Calculated properties

Crystal & Symmetry & Method & Remark & Result \\
\hline
C14 ZrAl$_2$ & P6$_3$/mmc, no. 194 & RPBE//rev-vdW-DF2 & not checked against measurements & ΔG$_f$(200 °C), harmonic approximation -0.500 eV per atom; ΔG$_f$(300 °C), harmonic approximation -0.493 eV per atom; ΔG$_f$(400 °C), harmonic approximation -0.486 eV per atom \\
Pt2Al3 & P-3m1 & optB88-vdW//rev-vdW-DF2 & not checked against measurements & ΔG$_f$(200 °C), harmonic approximation -1.008 eV per atom; ΔG$_f$(300 °C), harmonic approximation -1.004 eV per atom; ΔG$_f$(400 °C), harmonic approximation -1.001 eV per atom \\
Zr3N4 & Pnma & rev-vdW-DF2 & not checked against measurements & Gibbs free energy of formation at 200 °C from solid Zr and N$_2$ gas at 1 bar (harmonic approximation) -1.460 eV per atom; Gibbs free energy of formation at 300 °C from solid Zr and N$_2$ gas at 1 bar (harmonic approximation) -1.406 eV per atom; Gibbs free energy of formation at 400 °C from solid Zr and N$_2$ gas at 1 bar (harmonic approximation) -1.353 eV per atom \\
β-PdCl$_2$ & - & RPBE//rev-vdW-DF2 & not checked against measurements; counts from a falsely ferromagnetic state of an element; has imaginary modes & Gibbs free energy of formation at 200 °C from solid Pd and Cl$_2$ gas at 1 bar (harmonic approximation) -0.156 eV per atom; Gibbs free energy of formation at 300 °C from solid Pd and Cl$_2$ gas at 1 bar (harmonic approximation) -0.102 eV per atom; Gibbs free energy of formation at 400 °C from solid Pd and Cl$_2$ gas at 1 bar (harmonic approximation) -0.049 eV per atom \\
HfP$_2$ & Pnma, no. 62 & RPBE//rev-vdW-DF2 & not checked against measurements & formation free energy at 200 °C with harmonic phonons, referenced to solid Hf and black phosphorus -0.891 eV per atom; formation free energy at 300 °C with harmonic phonons, referenced to solid Hf and black phosphorus -0.886 eV per atom; formation free energy at 400 °C with harmonic phonons, referenced to solid Hf and black phosphorus -0.882 eV per atom \\
β-ZrSi & - & rev-vdW-DF2 & not checked against measurements & ΔG$_f$(200 °C), harmonic approximation -0.907 eV per atom; ΔG$_f$(300 °C), harmonic approximation -0.902 eV per atom; ΔG$_f$(400 °C), harmonic approximation -0.896 eV per atom \\
PdF$_4$ & Fdd2, no. 43 & rev-vdW-DF2 & not checked against measurements; counts from a falsely ferromagnetic state of an element & Gibbs free energy of formation at 200 °C from solid Pd and F$_2$ gas at 1 bar (harmonic approximation) -0.916 eV per atom; Gibbs free energy of formation at 300 °C from solid Pd and F$_2$ gas at 1 bar (harmonic approximation) -0.852 eV per atom; Gibbs free energy of formation at 400 °C from solid Pd and F$_2$ gas at 1 bar (harmonic approximation) -0.788 eV per atom \\
Pd$_7$P$_3$ & R$\bar{3}$, no. 148 & rev-vdW-DF2 & not checked against measurements; counts from a falsely ferromagnetic state of an element & formation free energy at 200 °C with harmonic phonons, referenced to solid Pd and black phosphorus -0.480 eV per atom; formation free energy at 300 °C with harmonic phonons, referenced to solid Pd and black phosphorus -0.484 eV per atom; formation free energy at 400 °C with harmonic phonons, referenced to solid Pd and black phosphorus -0.488 eV per atom \\
ZrCl & R$\bar{3}$m, no. 166 & r2SCAN+rVV10//rev-vdW-DF2 & not checked against measurements; its phonons are doubtful & Gibbs free energy of formation at 200 °C from solid Zr and Cl$_2$ gas at 1 bar (harmonic approximation) -1.365 eV per atom; Gibbs free energy of formation at 300 °C from solid Zr and Cl$_2$ gas at 1 bar (harmonic approximation) -1.320 eV per atom; Gibbs free energy of formation at 400 °C from solid Zr and Cl$_2$ gas at 1 bar (harmonic approximation) -1.276 eV per atom \\
Zr$_2$P & Cmmm, no. 65 & r2SCAN+rVV10//rev-vdW-DF2 & not checked against measurements & formation free energy at 200 °C with harmonic phonons, referenced to solid Zr and black phosphorus -1.193 eV per atom; formation free energy at 300 °C with harmonic phonons, referenced to solid Zr and black phosphorus -1.188 eV per atom; formation free energy at 400 °C with harmonic phonons, referenced to solid Zr and black phosphorus -1.182 eV per atom \\
ZrBr & R$\bar{3}$m, no. 166 & r2SCAN+rVV10//rev-vdW-DF2 & not checked against measurements; its phonons are doubtful & Gibbs free energy of formation at 200 °C from solid Zr and Br$_2$ gas at 1 bar (harmonic approximation) -1.116 eV per atom; Gibbs free energy of formation at 300 °C from solid Zr and Br$_2$ gas at 1 bar (harmonic approximation) -1.071 eV per atom; Gibbs free energy of formation at 400 °C from solid Zr and Br$_2$ gas at 1 bar (harmonic approximation) -1.027 eV per atom \\
Sc$_2$C & P$\bar{3}$m1, no. 164 & RPBE//rev-vdW-DF2 & not checked against measurements & ΔG$_f$(200 °C), harmonic approximation -0.436 eV per atom; ΔG$_f$(300 °C), harmonic approximation -0.435 eV per atom; ΔG$_f$(400 °C), harmonic approximation -0.433 eV per atom \\
Cu15Si4 & I-43d & rev-vdW-DF2 & not checked against measurements & ΔG$_f$(200 °C), harmonic approximation -0.071 eV per atom; ΔG$_f$(300 °C), harmonic approximation -0.075 eV per atom; ΔG$_f$(400 °C), harmonic approximation -0.079 eV per atom \\
MoBr$_3$ & P6$_3$/mcm, no. 193 & rev-vdW-DF2 & not checked against measurements; has imaginary modes; open d shells are described poorly without a U & Gibbs free energy of formation at 200 °C from solid Mo and Br$_2$ gas at 1 bar (harmonic approximation) -0.478 eV per atom; Gibbs free energy of formation at 300 °C from solid Mo and Br$_2$ gas at 1 bar (harmonic approximation) -0.421 eV per atom; Gibbs free energy of formation at 400 °C from solid Mo and Br$_2$ gas at 1 bar (harmonic approximation) -0.365 eV per atom \\
HfZn$_{22}$ & Fd$\bar{3}$m, no. 227 & optB88-vdW//rev-vdW-DF2 & not checked against measurements & ΔG$_f$(200 °C), harmonic approximation -0.037 eV per atom; ΔG$_f$(300 °C), harmonic approximation -0.037 eV per atom; ΔG$_f$(400 °C), harmonic approximation -0.037 eV per atom \\
C14 TiZn2 & P63/mmc & rev-vdW-DF2 & not checked against measurements & ΔG$_f$(200 °C), harmonic approximation -0.166 eV per atom; ΔG$_f$(300 °C), harmonic approximation -0.160 eV per atom; ΔG$_f$(400 °C), harmonic approximation -0.154 eV per atom \\
V$_6$Si$_5$ & Ibam, no. 72 & RPBE//rev-vdW-DF2 & not checked against measurements & ΔG$_f$(200 °C), harmonic approximation -0.503 eV per atom; ΔG$_f$(300 °C), harmonic approximation -0.498 eV per atom; ΔG$_f$(400 °C), harmonic approximation -0.493 eV per atom \\
Ta$_3$Br$_7$ & Cmce, no. 64 & optB88-vdW//rev-vdW-DF2 & not checked against measurements & Gibbs free energy of formation at 200 °C from solid Ta and Br$_2$ gas at 1 bar (harmonic approximation) -0.866 eV per atom; Gibbs free energy of formation at 300 °C from solid Ta and Br$_2$ gas at 1 bar (harmonic approximation) -0.807 eV per atom; Gibbs free energy of formation at 400 °C from solid Ta and Br$_2$ gas at 1 bar (harmonic approximation) -0.749 eV per atom \\
RuB$_2$ & Pmmn, no. 59 & r2SCAN+rVV10//rev-vdW-DF2 & not checked against measurements; has imaginary modes & ΔG$_f$(200 °C), harmonic approximation -0.326 eV per atom; ΔG$_f$(300 °C), harmonic approximation -0.327 eV per atom; ΔG$_f$(400 °C), harmonic approximation -0.329 eV per atom \\
Ni$_2$B & I4/mcm, no. 140 & optB88-vdW//rev-vdW-DF2 & not checked against measurements & ΔG$_f$(200 °C), harmonic approximation -0.258 eV per atom; ΔG$_f$(300 °C), harmonic approximation -0.261 eV per atom; ΔG$_f$(400 °C), harmonic approximation -0.264 eV per atom \\
CdI2-type VI$_2$ & P$\bar{3}$m1, no. 164 & rev-vdW-DF2 & not checked against measurements; open d shells are described poorly without a U & Gibbs free energy of formation at 200 °C from solid V and I2 gas at 1 bar (harmonic approximation) -0.445 eV per atom; Gibbs free energy of formation at 300 °C from solid V and I2 gas at 1 bar (harmonic approximation) -0.391 eV per atom; Gibbs free energy of formation at 400 °C from solid V and I2 gas at 1 bar (harmonic approximation) -0.337 eV per atom \\
TaB & Cmcm, no. 63 & r2SCAN+rVV10//rev-vdW-DF2 & not checked against measurements & ΔG$_f$(200 °C), harmonic approximation -0.886 eV per atom; ΔG$_f$(300 °C), harmonic approximation -0.882 eV per atom; ΔG$_f$(400 °C), harmonic approximation -0.878 eV per atom \\
RhI3 & C2/m & rev-vdW-DF2 & not checked against measurements & Gibbs free energy of formation at 200 °C from solid Rh and I2 gas at 1 bar (harmonic approximation) -0.247 eV per atom; Gibbs free energy of formation at 300 °C from solid Rh and I2 gas at 1 bar (harmonic approximation) -0.185 eV per atom; Gibbs free energy of formation at 400 °C from solid Rh and I2 gas at 1 bar (harmonic approximation) -0.124 eV per atom \\
MoAl4 & Cm & RPBE//rev-vdW-DF2 & not checked against measurements & ΔG$_f$(200 °C), harmonic approximation -0.223 eV per atom; ΔG$_f$(300 °C), harmonic approximation -0.219 eV per atom; ΔG$_f$(400 °C), harmonic approximation -0.215 eV per atom \\
V2H & C2/m & optB88-vdW//rev-vdW-DF2 & not checked against measurements & Gibbs free energy of formation at 200 °C from solid V and H$_2$ gas at 1 bar (harmonic approximation) -0.026 eV per atom; Gibbs free energy of formation at 300 °C from solid V and H$_2$ gas at 1 bar (harmonic approximation) -0.003 eV per atom; Gibbs free energy of formation at 400 °C from solid V and H$_2$ gas at 1 bar (harmonic approximation) 0.020 eV per atom \\
MgNi2-type NbZn$_2$ & - & rev-vdW-DF2 & not checked against measurements & ΔG$_f$(200 °C), harmonic approximation -0.116 eV per atom; ΔG$_f$(300 °C), harmonic approximation -0.107 eV per atom; ΔG$_f$(400 °C), harmonic approximation -0.098 eV per atom \\
Ru$_4$Si$_3$ & Pnma, no. 62 & r2SCAN+rVV10//rev-vdW-DF2 & not checked against measurements & ΔG$_f$(200 °C), harmonic approximation -0.572 eV per atom; ΔG$_f$(300 °C), harmonic approximation -0.574 eV per atom; ΔG$_f$(400 °C), harmonic approximation -0.576 eV per atom \\
Zr$_5$Al$_4$ & P6$_3$/mcm, no. 193 & RPBE//rev-vdW-DF2 & not checked against measurements & ΔG$_f$(200 °C), harmonic approximation -0.399 eV per atom; ΔG$_f$(300 °C), harmonic approximation -0.395 eV per atom; ΔG$_f$(400 °C), harmonic approximation -0.391 eV per atom \\